Relaxed structures from a DFT study of Tl on Si's site at the 30° Shockley partial in Si (Fd-3m)

They can include metastable forms and reference structures, such as a clean host or a free molecule. Learned potentials proposed many of the starting structures, and made any amorphous part.

The defect in the dipole's cell (Si575Tl, charge -1), relaxed in r2SCAN:
576
Lattice="20.5541 -18.8822 0.9265 19.5229 18.8822 -0.7957 0 0 15.3992" pbc="T T T"
Si 11.993 9.023 -0.31
Si 27.566 9.823 -0.272
Si 25.381 6.674 -0.177
Si 25.359 9.022 -0.188
Si 14.232 9.808 -0.198
Si 14.257 12.175 -0.178
Si 16.55 3.53 -0.082
Si 23.227 3.53 -0.068
Si 16.499 5.886 -0.148
Si 23.172 5.883 -0.123
Si 18.725 6.667 -0.121
Si 18.705 9.023 -0.137
Si 20.929 9.807 -0.135
Si 20.938 12.164 -0.108
Si 16.499 12.953 -0.116
Si 23.157 12.951 -0.136
Si 23.193 15.307 -0.071
Si 21.019 2.74 -0.042
Si 16.558 15.313 -0.046
Si 18.8 16.106 -0.021
Si 12.379 -0.413 0.14
Si 18.916 -0.398 0.084
Si 14.55 0.386 0.069
Si 21.12 0.386 0.066
Si 27.748 0.461 0.096
Si 12.422 -2.781 0.264
Si 25.763 -2.746 0.268
Si 28.085 -6.673 0.417
Si 10.288 -6.037 0.431
Si 10.284 -3.729 0.433
Si 30.335 -5.891 0.548
Si 30.34 -3.526 0.505
Si 8.047 -6.728 0.55
Si 5.877 -2.773 0.666
Si 32.596 -2.733 0.834
Si 5.953 -0.392 0.845
Si 3.789 0.41 0.935
Si 39.552 -0.408 1.059
Si 37.361 0.395 1.107
Si 4.064 2.764 1.159
Si 6.332 3.529 1.242
Si 32.799 -0.381 1.261
Si 6.376 5.892 1.321
Si 33.108 3.603 1.42
Si 33.129 5.942 1.469
Si 8.625 6.642 1.524
Si 30.898 2.864 1.634
Si 28.698 6.714 1.597
Si 28.687 9.052 1.624
Si 10.882 9.815 1.6
Si 9.185 -0.626 1.712
Si 10.949 2.691 1.681
Si 13.136 5.875 1.685
Si 15.356 9.028 1.74
Si 24.251 9.803 1.747
Si 13.173 3.512 1.764
Si 26.535 3.578 1.804
Si 19.841 5.88 1.813
Si 26.492 5.921 1.751
Si 15.367 6.666 1.762
Si 22.058 6.665 1.802
Si 22.036 9.018 1.787
Si 17.588 9.809 1.784
Si 17.606 12.169 1.811
Si 24.252 12.151 1.771
Si 19.835 12.954 1.826
Si 17.679 2.742 1.866
Si 24.345 2.747 1.862
Si 19.896 3.525 1.872
Si 19.888 15.311 1.895
Si 22.112 16.109 1.878
Si 15.596 -0.403 2.043
Si 22.244 -0.4 2.002
Si 28.798 -0.378 2.009
Si 11.244 0.365 2.036
Si 17.8 0.389 2.007
Si 24.437 0.389 1.972
Si 17.963 -16.117 2.084
Si 20.188 -15.32 2.071
Si 20.238 -12.963 2.146
Si 20.178 -3.537 2.119
Si 15.726 -2.756 2.129
Si 22.395 -2.753 2.128
Si 15.817 -12.161 2.196
Si 22.468 -12.179 2.166
Si 15.82 -9.812 2.224
Si 22.486 -9.819 2.198
Si 18.035 -9.028 2.19
Si 24.718 -9.041 2.249
Si 18.015 -6.675 2.18
Si 24.708 -6.679 2.23
Si 13.57 -5.907 2.24
Si 20.231 -5.891 2.173
Si 13.527 -3.555 2.191
Si 26.899 -3.53 2.237
Si 11.386 -9.066 2.342
Si 26.94 -5.894 2.313
Si 9.169 -2.885 2.324
Si 29.122 -2.712 2.324
Si 30.872 0.608 2.26
Si 29.201 -9.859 2.412
Si 11.374 -6.728 2.367
Si 31.459 -6.696 2.494
Si 6.941 -5.956 2.494
Si 6.961 -3.618 2.541
Si 33.701 -5.912 2.668
Si 33.745 -3.545 2.739
Si 7.258 0.365 2.693
Si 36.013 -2.776 2.815
Si 2.719 -0.405 2.852
Si 0.53 0.4 2.901
Si 36.284 -0.419 3.023
Si 34.115 0.378 3.105
Si 7.478 2.705 3.15
Si 34.195 2.76 3.294
Si 32.024 6.713 3.414
Si 9.748 3.429 3.538
Si 29.787 3.713 3.527
Si 9.753 5.82 3.483
Si 29.782 6.022 3.534
Si 11.997 9.014 3.549
Si 11.991 6.637 3.588
Si 27.579 9.813 3.576
Si 14.317 2.731 3.73
Si 27.646 2.771 3.718
Si 16.494 5.881 3.703
Si 23.177 5.886 3.727
Si 18.719 6.665 3.729
Si 25.382 6.694 3.679
Si 18.705 9.023 3.711
Si 25.361 9.039 3.667
Si 14.233 9.809 3.656
Si 20.928 9.809 3.714
Si 14.255 12.179 3.68
Si 20.944 12.166 3.739
Si 16.496 12.953 3.74
Si 23.165 12.956 3.71
Si 21.021 2.743 3.808
Si 16.541 3.524 3.77
Si 23.229 3.531 3.782
Si 16.55 15.313 3.814
Si 23.215 15.313 3.773
Si 18.79 16.106 3.834
Si 18.942 -0.397 3.93
Si 25.515 -0.397 3.933
Si 14.435 0.382 3.948
Si 21.14 0.389 3.918
Si 27.691 0.4 3.893
Si 21.276 -16.115 3.988
Si 16.879 -15.317 4.033
Si 23.518 -15.32 4.017
Si 19.055 -2.751 4.033
Si 12.223 -0.431 4.046
Si 16.915 -12.96 4.102
Si 23.575 -12.961 4.094
Si 19.134 -12.173 4.079
Si 19.144 -9.816 4.112
Si 21.368 -9.033 4.119
Si 21.35 -6.676 4.107
Si 16.901 -5.894 4.106
Si 23.576 -5.897 4.139
Si 16.848 -3.542 4.055
Si 23.524 -3.54 4.077
Si 12.415 -2.777 4.121
Si 25.745 -2.745 4.124
Si 25.818 -12.187 4.163
Si 12.506 -9.837 4.238
Si 25.844 -9.819 4.188
Si 14.711 -9.031 4.159
Si 14.692 -6.682 4.153
Si 28.085 -9.041 4.308
Si 28.093 -6.661 4.264
Si 10.243 -5.915 4.288
Si 10.224 -3.555 4.296
Si 30.339 -3.454 4.31
Si 8.044 -6.723 4.401
Si 30.333 -5.845 4.364
Si 5.919 -2.791 4.508
Si 6.136 -0.429 4.631
Si 32.628 -2.736 4.659
Si 3.93 0.393 4.736
Si 30.932 0.611 4.718
Si 39.498 -0.407 4.944
Si 32.988 -0.402 5.012
Si 37.305 0.395 5.003
Si 4.085 2.757 4.997
Si 6.347 3.521 5.075
Si 33.133 3.611 5.242
Si 6.386 5.889 5.161
Si 33.138 5.948 5.315
Si 30.93 2.867 5.358
Si 8.632 6.645 5.368
Si 10.877 9.839 5.439
Si 10.922 2.677 5.547
Si 13.13 5.857 5.54
Si 28.691 6.729 5.494
Si 28.683 9.064 5.496
Si 13.16 3.493 5.62
Si 26.539 3.552 5.642
Si 26.493 5.907 5.593
Si 15.362 6.657 5.613
Si 22.056 6.667 5.649
Si 15.357 9.02 5.589
Si 22.033 9.02 5.636
Si 17.59 9.804 5.634
Si 24.244 9.814 5.597
Si 24.245 12.158 5.626
Si 28.991 -0.35 5.72
Si 17.679 2.744 5.713
Si 24.342 2.747 5.716
Si 19.894 3.529 5.72
Si 19.84 5.883 5.661
Si 17.612 12.163 5.658
Si 19.842 12.953 5.673
Si 19.897 15.31 5.738
Si 22.125 16.11 5.718
Si 15.621 -0.404 5.849
Si 17.811 0.391 5.829
Si 17.955 -16.116 5.942
Si 20.183 -15.317 5.927
Si 22.241 -0.4 5.867
Si 24.439 0.391 5.853
Si 20.236 -12.959 5.998
Si 15.824 -12.156 6.042
Si 22.466 -12.171 6.018
Si 22.488 -9.812 6.048
Si 18.038 -9.025 6.042
Si 18.014 -6.673 6.034
Si 20.231 -5.89 6.026
Si 13.533 -3.558 6.04
Si 20.175 -3.535 5.972
Si 15.729 -2.757 5.971
Si 22.391 -2.752 5.983
Si 11.089 0.346 5.988
Si 15.822 -9.807 6.075
Si 24.722 -9.03 6.1
Si 24.718 -6.666 6.08
Si 13.575 -5.91 6.082
Si 26.921 -3.506 6.083
Si 11.386 -9.068 6.167
Si 11.377 -6.732 6.167
Si 26.953 -5.875 6.16
Si 29.159 -2.686 6.163
Si 29.203 -9.854 6.259
Si 31.446 -6.657 6.331
Si 6.934 -5.956 6.349
Si 9.143 -2.873 6.303
Si 6.943 -3.62 6.42
Si 33.693 -5.899 6.523
Si 33.731 -3.53 6.603
Si 2.787 -0.404 6.646
Si 7.092 0.394 6.647
Si 35.997 -2.767 6.672
Si 0.598 0.4 6.705
Si 36.17 -0.402 6.915
Si 9.141 -0.622 6.96
Si 33.967 0.418 7.016
Si 7.448 2.724 7.02
Si 34.163 2.782 7.152
Si 9.746 5.827 7.335
Si 32.029 6.718 7.262
Si 9.733 3.439 7.394
Si 29.845 3.563 7.354
Si 29.825 5.919 7.371
Si 11.987 6.64 7.431
Si 11.997 9.017 7.385
Si 27.564 9.829 7.427
Si 25.372 6.691 7.513
Si 25.355 9.035 7.507
Si 14.234 9.808 7.501
Si 14.26 12.176 7.522
Si 27.863 0.425 7.647
Si 14.331 2.732 7.579
Si 27.659 2.773 7.559
Si 16.549 3.531 7.62
Si 23.223 3.531 7.632
Si 16.499 5.887 7.554
Si 23.168 5.885 7.575
Si 18.724 6.668 7.581
Si 18.706 9.024 7.564
Si 20.929 9.809 7.566
Si 20.938 12.166 7.593
Si 16.502 12.952 7.582
Si 23.156 12.955 7.567
Si 23.193 15.31 7.631
Si 25.643 -0.386 7.749
Si 21.014 2.742 7.656
Si 16.562 15.311 7.653
Si 18.805 16.107 7.676
Si 21.293 -16.114 7.83
Si 12.377 -0.413 7.842
Si 18.901 -0.399 7.782
Si 14.548 0.385 7.772
Si 21.1 0.387 7.763
Si 16.865 -15.317 7.887
Si 23.532 -15.321 7.856
Si 23.583 -12.961 7.937
Si 19.132 -12.172 7.931
Si 16.841 -3.538 7.907
Si 23.538 -3.529 7.925
Si 19.048 -2.751 7.885
Si 16.91 -12.959 7.954
Si 25.825 -12.191 8.006
Si 19.147 -9.815 7.962
Si 25.847 -9.821 8.035
Si 14.707 -9.033 8.01
Si 21.371 -9.029 7.97
Si 14.682 -6.683 8.005
Si 21.358 -6.671 7.956
Si 16.893 -5.892 7.957
Si 23.585 -5.888 7.989
Si 12.422 -2.78 7.965
Si 25.765 -2.737 7.972
Si 12.493 -9.818 8.087
Si 28.092 -6.656 8.116
Si 10.287 -6.035 8.13
Si 10.283 -3.727 8.133
Si 28.086 -9.038 8.156
Si 8.046 -6.723 8.249
Si 30.328 -5.832 8.219
Si 30.327 -3.436 8.178
Si 5.878 -2.772 8.367
Si 32.605 -2.714 8.529
Si 5.952 -0.391 8.545
Si 3.789 0.411 8.635
Si 39.573 -0.407 8.749
Si 37.39 0.398 8.792
Si 32.851 -0.369 8.95
Si 4.065 2.765 8.858
Si 6.332 3.53 8.941
Si 6.377 5.894 9.019
Si 33.121 3.612 9.119
Si 33.137 5.95 9.168
Si 8.626 6.646 9.221
Si 30.907 2.896 9.313
Si 28.697 6.725 9.298
Si 28.686 9.06 9.322
Si 10.882 9.826 9.279
Si 9.184 -0.626 9.415
Si 10.949 2.692 9.382
Si 13.136 5.876 9.385
Si 26.492 5.924 9.42
Si 15.356 9.029 9.44
Si 24.251 9.803 9.448
Si 13.173 3.513 9.465
Si 26.536 3.582 9.472
Si 19.842 5.881 9.514
Si 15.367 6.667 9.462
Si 22.059 6.665 9.502
Si 22.036 9.018 9.487
Si 17.588 9.81 9.485
Si 17.605 12.17 9.513
Si 24.252 12.151 9.472
Si 19.835 12.955 9.527
Si 28.843 -0.353 9.641
Si 24.455 0.386 9.645
Si 17.679 2.743 9.567
Si 24.349 2.745 9.554
Si 19.896 3.526 9.572
Si 19.887 15.312 9.596
Si 22.112 16.11 9.58
Si 15.595 -0.402 9.745
Si 22.255 -0.397 9.672
Si 11.244 0.366 9.738
Si 17.799 0.39 9.709
Si 17.97 -16.115 9.783
Si 20.193 -15.317 9.769
Si 20.242 -12.96 9.844
Si 20.184 -3.533 9.818
Si 15.726 -2.755 9.83
Si 22.401 -2.748 9.83
Si 15.824 -12.154 9.895
Si 22.471 -12.175 9.865
Si 15.824 -9.806 9.923
Si 22.49 -9.815 9.897
Si 18.039 -9.023 9.889
Si 24.722 -9.035 9.948
Si 18.018 -6.671 9.879
Si 24.715 -6.671 9.93
Si 13.571 -5.906 9.939
Si 20.234 -5.887 9.872
Si 13.528 -3.553 9.891
Si 26.914 -3.515 9.938
Si 30.922 0.638 9.891
Si 11.387 -9.063 10.041
Si 26.947 -5.881 10.014
Si 9.169 -2.885 10.025
Si 29.134 -2.684 10.042
Si 29.202 -9.854 10.108
Si 11.375 -6.726 10.066
Si 31.458 -6.68 10.165
Si 6.941 -5.956 10.196
Si 6.96 -3.618 10.242
Si 33.701 -5.905 10.362
Si 33.745 -3.539 10.439
Si 7.256 0.366 10.394
Si 36.016 -2.773 10.509
Si 2.718 -0.404 10.554
Si 0.529 0.4 10.603
Si 36.331 -0.42 10.704
Si 34.179 0.382 10.788
Si 7.477 2.706 10.85
Si 34.203 2.764 10.996
Si 32.028 6.719 11.113
Si 9.747 3.432 11.238
Si 29.79 3.719 11.216
Si 9.752 5.823 11.181
Si 29.787 6.025 11.229
Si 11.993 9.024 11.239
Si 11.989 6.645 11.283
Si 27.581 9.809 11.279
Si 14.318 2.733 11.431
Si 27.633 2.806 11.382
Si 16.494 5.882 11.403
Si 23.182 5.882 11.423
Si 18.72 6.665 11.43
Si 25.392 6.677 11.37
Si 18.705 9.023 11.412
Si 25.366 9.026 11.362
Si 14.23 9.813 11.354
Si 20.929 9.808 11.415
Si 14.25 12.183 11.377
Si 20.943 12.166 11.44
Si 16.492 12.956 11.44
Si 23.165 12.953 11.413
Si 27.659 0.475 11.456
Si 21.028 2.742 11.505
Si 16.543 3.524 11.471
Si 23.236 3.528 11.478
Si 16.546 15.316 11.514
Si 23.214 15.311 11.475
Si 18.786 16.108 11.535
Si 18.956 -0.395 11.624
Si 25.528 -0.384 11.6
Si 21.16 0.388 11.605
Si 21.276 -16.115 11.688
Si 16.884 -15.312 11.73
Si 23.518 -15.321 11.717
Si 19.059 -2.749 11.732
Si 12.225 -0.431 11.747
Si 14.437 0.384 11.651
Si 16.92 -12.955 11.801
Si 23.575 -12.962 11.793
Si 19.139 -12.169 11.778
Si 19.148 -9.812 11.81
Si 21.371 -9.03 11.818
Si 21.355 -6.672 11.806
Si 16.905 -5.891 11.805
Si 23.581 -5.892 11.839
Si 16.852 -3.539 11.754
Si 23.545 -3.531 11.778
Si 12.415 -2.777 11.822
Si 25.77 -2.734 11.832
Si 25.818 -12.188 11.861
Si 12.509 -9.833 11.936
Si 25.844 -9.821 11.886
Si 14.714 -9.027 11.858
Si 14.694 -6.679 11.852
Si 28.085 -9.039 12.005
Si 28.097 -6.66 11.965
Si 10.244 -5.916 11.988
Si 30.347 -5.857 12.046
Si 10.225 -3.556 11.997
Si 30.348 -3.479 12.022
Si 8.045 -6.727 12.102
Si 5.918 -2.792 12.209
Si 6.132 -0.43 12.333
Si 31.082 0.676 12.286
Si 32.631 -2.727 12.359
Si 3.925 0.392 12.44
Si 39.494 -0.406 12.649
Si 33.059 -0.4 12.678
Si 37.301 0.394 12.708
Si 4.083 2.756 12.698
Si 6.346 3.519 12.775
Si 33.144 3.639 12.94
Si 6.385 5.887 12.861
Si 30.959 2.879 13.034
Si 33.152 5.968 13.014
Si 8.631 6.645 13.067
Si 10.877 9.837 13.137
Si 10.922 2.678 13.246
Si 13.127 5.865 13.238
Si 28.696 6.715 13.197
Si 28.687 9.052 13.198
Si 13.158 3.498 13.319
Si 26.544 3.543 13.342
Si 26.498 5.895 13.294
Si 15.36 6.659 13.312
Si 22.062 6.664 13.347
Si 15.354 9.023 13.288
Si 22.036 9.016 13.335
Si 17.588 9.805 13.334
Si 24.25 9.8 13.296
Si 24.248 12.148 13.325
Si 17.685 2.744 13.412
Si 24.345 2.746 13.414
Si 19.901 3.526 13.418
Si 19.845 5.881 13.36
Si 17.609 12.165 13.358
Si 19.839 12.953 13.373
Si 19.893 15.311 13.438
Si 22.121 16.109 13.419
Si 15.631 -0.403 13.548
Tl 29.071 -0.351 13.482
Si 17.826 0.391 13.528
Si 24.457 0.392 13.539
Si 17.951 -16.118 13.642
Si 20.179 -15.321 13.627
Si 22.258 -0.397 13.559
Si 20.232 -12.964 13.698
Si 22.46 -12.18 13.718
Si 15.835 -12.142 13.74
Si 22.48 -9.823 13.748
Si 18.043 -9.019 13.741
Si 18.019 -6.668 13.733
Si 20.235 -5.887 13.725
Si 13.535 -3.558 13.739
Si 20.182 -3.533 13.67
Si 15.732 -2.756 13.671
Si 22.399 -2.751 13.679
Si 11.089 0.347 13.687
Si 15.829 -9.797 13.774
Si 24.711 -9.048 13.799
Si 24.704 -6.691 13.778
Si 13.576 -5.91 13.782
Si 26.93 -3.547 13.794
Si 11.387 -9.07 13.867
Si 11.379 -6.734 13.867
Si 26.931 -5.904 13.86
Si 29.188 -2.872 13.926
Si 29.201 -9.855 13.957
Si 31.444 -6.664 14.029
Si 6.935 -5.96 14.05
Si 9.143 -2.875 14.002
Si 6.943 -3.623 14.12
Si 33.689 -5.899 14.224
Si 33.728 -3.53 14.301
Si 7.092 0.394 14.347
Si 35.99 -2.765 14.374
Si 2.779 -0.404 14.351
Si 0.586 0.398 14.413
Si 36.151 -0.399 14.623
Si 9.141 -0.623 14.658
Si 33.942 0.421 14.724
Si 7.448 2.723 14.72
Si 34.154 2.785 14.85
Si 9.745 5.827 15.035
Si 32.025 6.712 14.962
Si 9.732 3.44 15.093
Si 29.844 3.518 15.053
Si 29.827 5.885 15.074
Si 11.985 6.644 15.133
Si 14.331 2.733 15.276
Si 27.636 2.785 15.29
Si 21.287 -16.116 15.531
Si 25.589 -0.391 15.481
Si 16.859 -15.32 15.587
Si 23.527 -15.325 15.557
Si 23.579 -12.966 15.637
Si 19.129 -12.175 15.631
Si 16.843 -3.538 15.605
Si 23.537 -3.535 15.623
Si 19.051 -2.751 15.582
Si 16.907 -12.96 15.654
Si 25.821 -12.198 15.707
Si 19.145 -9.817 15.662
Si 25.842 -9.83 15.735
Si 14.706 -9.035 15.709
Si 21.368 -9.033 15.67
Si 14.682 -6.685 15.705
Si 21.355 -6.675 15.656
Si 16.893 -5.892 15.656
Si 23.58 -5.895 15.686
Si 12.491 -9.824 15.788
Si 28.081 -9.05 15.858
